PBEsol, fully quasi-harmonic predicts that TaH$_2$ (tantalum dihydride) (Fm-3m) has a mean linear thermal expansion coefficient at 300 K (full QHA, PBEsol) of 5.9 ×10⁻⁶ K⁻¹.